Computed values

an isolated Cu adatom on Ru(0001) whose top layer contains Pb at a fraction of 1/4 was studied in DFT-PBEsol (remark: the added element's arrangement is assumed), where its distance to the nearest Ru atom (at the easiest hop's saddle) equals 2.33 Å, its height above the clean surface's outermost atom (at the easiest hop's saddle) equals 1.31 Å, its Bader charge (at the easiest hop's saddle) equals 0.02 e and its magnitude of its Hirshfeld spin moment (at the easiest hop's saddle) equals 0.00 μB.